DFT results

formula & case & functional & remark & result \\
\hline
amorphous HfO$_{2}$ film surface with an areal OH density of 6.7/nm² & reaction C5H13O3Si* + H* → C5H14O3Si at a full inhibitor layer of trimethoxy(propyl)silane (bound by Si(nPr)(OMe)3 + H* → SiC5H13O2* + CH4O; 2.5 per nm²), surface cell area 1.19 nm² & optB88-vdW//r2SCAN+rVV10 & r2SCAN+rVV10 missed its lab check on layers' densities and losses; a higher saddle may lie on the way; one patch of a glass that a learned potential made & activation barrier 1.10 eV \\
F-terminated Si(111) with one F per top-layer Si atom & etch step (*Si)3Si• + HBr(g) → (*Si)3SiBr + H(g) (the dangling bond taking Br from HBr), 1.15 nm² supercell & HSE06-D3(BJ)//r2SCAN+rVV10 with a ωB97M-V cluster correction & r2SCAN+rVV10 missed its lab check on barriers; semilocal DFT tends to lower or remove radicals' barriers & activation barrier (from the adsorbed state) 0.81 eV; transition-state energy (relative to the separated reactants) 0.51 eV; reverse barrier (from the adsorbed products) 0.25 eV; overall barrier (largest rise from any state to a later one, desorption included) 0.81 eV \\
β-Si$_{3}$N$_{4}$(0001) terminated with 6.0 NH$_{2}$/nm² and 6.0 NH/nm² & etch step (*N)2(*NH)Si(NH2) + COF2(g) → (*N)2(*NH)SiF + NH2(COF)(g) (COF2 replacing NH2), 1.50 nm² supercell & r2SCAN+rVV10 & this method missed its lab check on barriers; a barrierless path may exist & activation barrier (from the adsorbed state) 0.64 eV; transition-state energy (relative to the separated reactants) 0.01 eV; reverse barrier (from the adsorbed products) 2.40 eV; overall barrier (largest rise from any state to a later one, desorption included) 0.73 eV \\
otherwise H-terminated GaN(0001)-(2×2) with N adatoms & reaction Cl* + H* → HCl(g) (recombinative desorption) at an adatom and the nearest rest atom (N-H and Ga-Cl), 1.05 nm² supercell & r2SCAN+rVV10 & this method missed its lab check on barriers; no saddle was found & activation barrier 4.60 eV \\
Si0.5Ge0.5(100)-(2×1), with one Cl on each dimer atom & etch step (*Ge)(*Si)SiCl2 + HCl(g) → (*Si)SiCl3 + *GeH (HCl breaking the Si-Ge back bond; once the site has reacted with 1 HCl), 1.22 nm² cell & HSE06-D3(BJ)//r2SCAN+rVV10 & r2SCAN+rVV10 missed its lab check on barriers; includes the strain of a crowded layer; one random arrangement of the alloy & activation barrier (from the adsorbed state) 1.79 eV; transition-state energy (relative to the separated reactants) 1.60 eV; overall barrier (largest rise from any state to a later one) 1.79 eV \\
amorphous Al$_{2}$O$_{3}$ film surface with an areal OH density of 7.2/nm² & reaction O-H* + SiHCl3 → O-SiHCl2* + HCl, surface cell area 1.11 nm² & r2SCAN+rVV10 & this method missed its lab check on barriers; includes a surface proton's move; one patch of a glass that a learned potential made; other bonds change too; the slab has a lower form & activation barrier (from the adsorbed state) 0.12 eV \\
α-quartz SiO$_{2}$(0001) with a geminal silanol density of 9.7 × 10^14 OH/cm² & etch step (*O)2SiF2 + HCOOH(g) → (*O)SiF2(OCHO) + *OH (HCOOH breaking the Si-O back bond), 1.44 nm² supercell & ωB97M-V//r2SCAN+rVV10 & r2SCAN+rVV10 missed its lab check on barriers & activation barrier (from the adsorbed state) 1.84 eV; transition-state energy (relative to the separated reactants) 1.16 eV; reverse barrier 0.53 eV \\
amorphous Ta$_{2}$O$_{5}$ film surface with an areal OH density of 4.7/nm² & reaction O-H* + Hf(MeCp)2Me2 → O-Hf(MeCp)Me2* + MeCpH (Hf(MeCp)2Me2 = dimethylbis(methylcyclopentadienyl)hafnium), surface cell area 1.27 nm² & r2SCAN+rVV10 & this method missed its lab check on barriers; one patch of a glass that a learned potential made; the slab has a lower form & activation barrier (from the adsorbed state) 1.33 eV; transition-state energy (relative to the separated reactants) -0.12 eV \\
clean Ge(001)-2×1, strained by −3.0% in its plane & reaction SiH4(g) → SiH3* + H* (dissociative adsorption) at the two atoms of one dimer (bare Ge and bare Ge), 2.41 nm² cell & r2SCAN+rVV10 & this method missed its lab check on barriers & activation barrier (from the adsorbed state) 0.60 eV; transition-state energy (relative to the separated reactants) 0.27 eV; reverse barrier 1.79 eV; overall barrier (largest rise from any state to a later one) 0.60 eV \\
organosilicate glass (SiCOH) with CH3/Si = 2/3 (Si$_{27}$C$_{18}$O$_{45}$H$_{54}$ model) & reaction Si-O + HBr → Si-Br + H-O of one molecule with one Si-O bond, for the bond with the lowest-energy transition state found & PBE0-D3(BJ) on r2SCAN+rVV10 geometries & barely checked against measurements; the glass is a bond-switching model; probably about 0.2 eV too low, to judge by coupled cluster on molecules & activation barrier (from the molecule's lowest state beside the bond) 0.84 eV \\
bare (100) face of TiN & reaction SiMe2(NMe2)2 → SiMe2(NMe2)* + NMe2* (SiMe2(NMe2)2 = bis(dimethylamino)dimethylsilane), surface cell area 1.16 nm² & rev-vdW-DF2//r2SCAN+rVV10 & r2SCAN+rVV10 missed its lab check on barriers & activation barrier (from the adsorbed state) 0.99 eV; transition-state energy (relative to the separated reactants) -0.18 eV \\
hydroxylated (-111) surface of monoclinic ZrO$_{2}$, with 4.5 bridging OH groups per nm² & reaction O-H* + MoO2Cl2 → O-MoOCl2(OH)*, surface cell area 1.33 nm² & rev-vdW-DF2//r2SCAN+rVV10 & r2SCAN+rVV10 missed its lab check on barriers; includes a rearrangement of the surface & activation barrier (from the adsorbed state) 1.11 eV \\
phosphosilicate glass with one P to eight Si (modelled as Si32P4O74) & reaction P=O + NH3 → P(NH2)-OH of one molecule with one P=O bond, at one 1.46 Å bond picked as typical, with the attacked P bonded to O at 1.46, O at 1.55, O at 1.57 and O at 1.58 Å, and the double bond's O to 1 P & r2SCAN+rVV10 & barely checked against measurements; the glass is a bond-switching model; other bonds change too; probably about 0.2 eV too low, to judge by coupled cluster on molecules; includes the molecule's move from another atom, where it may react more easily & activation barrier (from the molecule's lowest state beside the bond) 1.64 eV \\
amorphous MoO3 with 4.1 OH per nm² (a model of molybdenum's native oxide), carrying the product of Mo(CO)6 → Mo(CO)5* + CO & reaction Mo(CO)5* + H2 → Mo(CO)4(H2)* + CO, surface cell area 1.46 nm² & optB88-vdW//r2SCAN+rVV10 & not checked against measurements; from a constrained structure, not a true saddle; one patch of a glass that a learned potential made; the precursor's own reaction is doubtful & activation barrier (from the adsorbed state) 1.36 eV; transition-state energy (relative to the separated reactants) 1.21 eV \\
H-covered 4H-SiC(000-1) & reaction SiH2(g) + H* → SiH3* (insertion in a surface bond) at a surface C atom, 0.98 nm² cell & ωB97M-V//r2SCAN+rVV10 & not checked against measurements & activation barrier (from the adsorbed state) 0.68 eV; reverse barrier 3.16 eV \\
pristine C54-TiSi$_{2}$(001) & reaction RuCpEt(CO)2 → C9H9O2Ru* + H* (by C-H scission; RuCpEt(CO)2 = dicarbonyl(cyclopentadienyl)(ethyl)ruthenium), surface cell area 1.57 nm² & optB88-vdW//r2SCAN+rVV10 & r2SCAN+rVV10 missed its lab check on barriers; includes a rearrangement of the surface; the adsorbed molecule has a nearly broken bond; the slab has a lower form & activation barrier (from the adsorbed state) 0.75 eV \\